{"compound": "InGaSb2N4", "space_group": "P3m1", "system": "on the lattice of InGaAl2N4", "method": "r2SCAN+rVV10", "DOS within ~0.2 eV of EF [states/eV per atom]": 0.171}
{"compound": "IrPt2PdSi4", "space_group": "Pm", "system": "+3% uniaxial strain along [001], other dimensions held", "method": "DFT (LDA)", "DOS within ~0.2 eV of EF [states/eV per atom]": 0.270}
{"compound": "Sn2Zr3CGe4", "space_group": "Imm2", "method": "SCAN", "DOS within ~0.2 eV of EF [states/eV per atom]": 0.188}
{"compound": "HfVO4", "space_group": "Cmmm", "method": "DFT-PBE", "DOS within ~0.2 eV of EF [states/eV per atom]": 0.515, "spin polarization P close to the Fermi level [%]": 100, "largest on-site spin moment [μ_B]": 0.910}